| Formula | Symmetry | Theory | Result |
|---|---|---|---|
| Sr2Mg6Sn3 | P-62m | r2SCAN | average volume of strontium atoms by Bader partitioning 22.5 Å3; average volume of magnesium atoms by Bader partitioning 11.6 Å3; average volume of tin atoms by Bader partitioning 60.2 Å3 |
| YNi3Ga4 | P4/mmm | r2SCAN | average volume of yttrium atoms by Bader partitioning 15.4 Å3; average volume of nickel atoms by Bader partitioning 15.9 Å3; average volume of gallium atoms by Bader partitioning 15.4 Å3 |
| C40H20F10O6 | P-1 | r²SCAN+rVV10 | average volume of carbon atoms by Bader partitioning 9.3 Å3; average volume of hydrogen atoms by Bader partitioning 6.5 Å3; average volume of oxygen atoms by Bader partitioning 15.3 Å3; average volume of fluorine atoms by Bader partitioning 15.6 Å3 |
| LaBeThN3 | P21/m | r2SCAN | average volume of lanthanum atoms by Bader partitioning 19.5 Å3; average volume of beryllium atoms by Bader partitioning 1.7 Å3; average volume of thorium atoms by Bader partitioning 20.0 Å3; average volume of nitrogen atoms by Bader partitioning 16.7 Å3 |
| Cs2ZrMo3O12 | C2/c | r2SCAN | average volume of cesium atoms by Bader partitioning 36.9 Å3; average volume of zirconium atoms by Bader partitioning 10.2 Å3; average volume of molybdenum atoms by Bader partitioning 11.0 Å3; average volume of oxygen atoms by Bader partitioning 18.2 Å3 |
| Y3Rh2Pd | P4/mmm | r2SCAN | average volume of yttrium atoms by Bader partitioning 14.9 Å3; average volume of rhodium atoms by Bader partitioning 25.9 Å3; average volume of palladium atoms by Bader partitioning 26.1 Å3 |
| Sc2NiS | Cmcm | r2SCAN | average volume of scandium atoms by Bader partitioning 11.2 Å3; average volume of nickel atoms by Bader partitioning 22.0 Å3; average volume of sulfur atoms by Bader partitioning 24.2 Å3 |
| La3Rh2Zn4 | C2/m | r2SCAN | average volume of lanthanum atoms by Bader partitioning 22.7 Å3; average volume of rhodium atoms by Bader partitioning 25.5 Å3; average volume of zinc atoms by Bader partitioning 20.0 Å3 |
| yttrium dialuminide | P63/mmc | r2SCAN | average volume of yttrium atoms by Bader partitioning 17.1 Å3; average volume of aluminum atoms by Bader partitioning 21.7 Å3 |
| C11H19ClN2Pd | P-1 | r²SCAN+rVV10 | average volume of nitrogen atoms by Bader partitioning 10.9 Å3; average volume of hydrogen atoms by Bader partitioning 6.3 Å3; average volume of palladium atoms by Bader partitioning 19.5 Å3; average volume of carbon atoms by Bader partitioning 9.5 Å3; average volume of chlorine atoms by Bader partitioning 31.9 Å3 |
| CuNi2O4 | Fd-3m | r²SCAN+U | average volume of copper atoms by Bader partitioning 10.5 Å3; average volume of nickel atoms by Bader partitioning 7.5 Å3; average volume of oxygen atoms by Bader partitioning 10.6 Å3 |
| Bi10Se3 | R-3m | r²SCAN+rVV10 | average volume of bismuth atoms by Bader partitioning 33.3 Å3; average volume of selenium atoms by Bader partitioning 31.3 Å3 |
| Sr3Ca3As4P2 | P-62m | r²SCAN+rVV10 | average volume of strontium atoms by Bader partitioning 20.0 Å3; average volume of calcium atoms by Bader partitioning 15.3 Å3; average volume of arsenic atoms by Bader partitioning 38.0 Å3; average volume of phosphorus atoms by Bader partitioning 36.3 Å3 |
| MgAg8Ga2 | C2/m | r2SCAN | average volume of magnesium atoms by Bader partitioning 6.2 Å3; average volume of silver atoms by Bader partitioning 18.8 Å3; average volume of gallium atoms by Bader partitioning 15.5 Å3 |
| BaCaIrGa | R3m | r²SCAN+rVV10 | average volume of barium atoms by Bader partitioning 38.8 Å3; average volume of calcium atoms by Bader partitioning 30.4 Å3; average volume of iridium atoms by Bader partitioning 37.2 Å3; average volume of gallium atoms by Bader partitioning 21.4 Å3 |
| Cu2NiSiS4 | Fmm2 | r2SCAN | average volume of copper atoms by Bader partitioning 13.2 Å3; average volume of nickel atoms by Bader partitioning 13.0 Å3; average volume of silicon atoms by Bader partitioning 6.1 Å3; average volume of sulfur atoms by Bader partitioning 23.4 Å3 |